Computed values

## dipalladium silicide (Pd$_2$Si) (Pnma)
DFT (r2SCAN) results
phonon free energy F$_{ph}$(50 K): 35 meV/atom
phonon free energy F$_{ph}$(100 K): 31 meV/atom
phonon free energy F$_{ph}$(200 K): 13 meV/atom
phonon free energy F$_{ph}$(298 K): -15 meV/atom
phonon free energy F$_{ph}$(600 K): -143 meV/atom
phonon free energy F$_{ph}$(1000 K): -373 meV/atom

## TmO$_2$H$_2$Cl (P2$_1$/m)
r²SCAN+rVV10 results
phonon free energy F$_{ph}$(50 K): 139 meV/atom
phonon free energy F$_{ph}$(100 K): 137 meV/atom
phonon free energy F$_{ph}$(200 K): 129 meV/atom
phonon free energy F$_{ph}$(298 K): 114 meV/atom
phonon free energy F$_{ph}$(600 K): 36 meV/atom
phonon free energy F$_{ph}$(1000 K): -115 meV/atom

## AlGaS$_3$ (Cmc2$_1$)
r²SCAN+rVV10 results
phonon free energy F$_{ph}$(50 K): 47 meV/atom
phonon free energy F$_{ph}$(100 K): 45 meV/atom
phonon free energy F$_{ph}$(200 K): 33 meV/atom
phonon free energy F$_{ph}$(298 K): 12 meV/atom
phonon free energy F$_{ph}$(600 K): -93 meV/atom
phonon free energy F$_{ph}$(1000 K): -291 meV/atom

## BiTlRb$_2$ (P2$_1$/m)
r²SCAN+rVV10 results
phonon free energy F$_{ph}$(50 K): 7 meV/atom
phonon free energy F$_{ph}$(100 K): -6 meV/atom
phonon free energy F$_{ph}$(200 K): -49 meV/atom
phonon free energy F$_{ph}$(298 K): -104 meV/atom
phonon free energy F$_{ph}$(600 K): -318 meV/atom
phonon free energy F$_{ph}$(1000 K): -661 meV/atom